First-principles data

PtCl(CO)₂⁺ formation from gas-phase PtCl₂(CO)₂ (e⁻ + PtCl₂(CO)₂ → PtCl(CO)₂⁺ + Cl + 2e⁻) / CCSD(T)//ωB97X-D3(BJ) (remark: not checked against measurements) / thermodynamic energy threshold E_thr at 0 K 11.75 eV
gas-phase dissociative ionization e⁻ + BMe3(NHMe2) → BMe3⁺ + HNMe2 + 2 e⁻ / ωB97M-V//ωB97X-D3(BJ) (remark: not checked against measurements) / thermodynamic energy threshold E_thr at 0 K 10.52 eV
gas-phase dissociative electron attachment e⁻ + Sc(NMe2)3 → Sc(NMe2)2⁻ + NMe2 / B2GP-PLYP-D3(BJ)//ωB97X-D3(BJ) (remark: not checked against measurements) / thermodynamic energy threshold E_thr at 0 K 3.22 eV
the gas-phase dissociative ionization e⁻ + LaCl2(NiPr2) → LaCl2⁺ + NiPr2 + 2 e⁻ / r2SCAN-D4//ωB97X-D3(BJ) (remark: not checked against measurements) / thermodynamic energy threshold E_thr at 0 K 9.46 eV
gas-phase ion-pair formation e⁻ + TiCl3(dmae) → TiCl3⁻ + dmae⁺ (rearranged) + e⁻, dmae: 2-dimethylaminoethoxo / B2GP-PLYP-D3(BJ)//ωB97X-D3(BJ) (remark: not checked against measurements) / thermodynamic energy threshold E_thr at 0 K 7.35 eV
the gas-phase dissociative electron attachment e⁻ + Co(EtCp)(OH) → Co(EtCp)⁻ + OH / ωB97M-V//ωB97X-D3(BJ) (remark: not checked against measurements) / thermodynamic energy threshold E_thr at 0 K 3.58 eV
gas-phase ion-pair formation e⁻ + BMe2(SiMe3) → BMe(SiMe3)⁺ + CH3⁻ + e⁻ / r2SCAN-D4//ωB97X-D3(BJ) (remark: not checked against measurements) / thermodynamic energy threshold E_thr at 0 K 10.10 eV
gas-phase dissociative electron attachment e⁻ + GeCl2(NMe3) → GeCl(NMe3)⁻ (as loosely held pieces) + Cl / CCSD(T)//ωB97X-D3(BJ) (remark: not checked against measurements) / thermodynamic energy threshold E_thr at 0 K 3.73 eV
gas-phase dissociative electron attachment e⁻ + Ru(vtms)(CO)3 → Ru(vtms)(CO)2⁻ + CO, vtms: vinyltrimethylsilane / B2GP-PLYP-D3(BJ)//ωB97X-D3(BJ) (remark: not checked against measurements) / thermodynamic energy threshold E_thr at 0 K -0.05 eV
gas-phase dissociative electron attachment e⁻ + IrCp(CO)(NCMe) → Ir(CO)(NCMe) + Cp⁻, NCMe: acetonitrile / ωB97M-V//ωB97X-D3(BJ) (remark: not checked against measurements) / thermodynamic energy threshold E_thr at 0 K 1.42 eV
gas-phase ion-pair formation e⁻ + Ge(hmds)(OH) → Ge(hmds)⁺ + OH⁻ + e⁻, hmds: bis(trimethylsilyl)amido / PBE0-D3(BJ)//ωB97X-D3(BJ) (remark: not checked against measurements) / thermodynamic energy threshold E_thr at 0 K 8.30 eV
the gas-phase dissociative electron attachment e⁻ + SbCl2(OtBu) → SbCl(OtBu)⁻ + Cl / B2GP-PLYP-D3(BJ)//ωB97X-D3(BJ) (remark: not checked against measurements) / thermodynamic energy threshold E_thr at 0 K 2.00 eV
gas-phase dissociative ionization e⁻ + W(vtms)(CO)4 → W(CO)4 + SiMe3(vinyl)⁺ + 2 e⁻, vtms: vinyltrimethylsilane / PBE0-D3(BJ)//ωB97X-D3(BJ) (remark: not checked against measurements) / thermodynamic energy threshold E_thr at 0 K 11.00 eV
the gas-phase dissociative ionization e⁻ + ZrH(vinyl)3 → ZrH(vinyl)2 + C2H3⁺ + 2 e⁻ / B2GP-PLYP-D3(BJ)//ωB97X-D3(BJ) (remark: not checked against measurements) / thermodynamic energy threshold E_thr at 0 K 12.10 eV
gas-phase dissociative electron attachment e⁻ + SeCl(OSiMe3) → SeCl⁻ + OSiMe3 / PBE0-D3(BJ)//ωB97X-D3(BJ) (remark: not checked against measurements) / thermodynamic energy threshold E_thr at 0 K 0.42 eV
gas-phase dissociative ionization e⁻ + Mn(allyl)2 → Mn(allyl) + allyl⁺ + 2 e⁻ / CCSD(T)//ωB97X-D3(BJ) (remark: not checked against measurements; some of this molecule's thresholds have a large triples correction; a ground state's spin is unsure) / thermodynamic energy threshold E_thr at 0 K 10.29 eV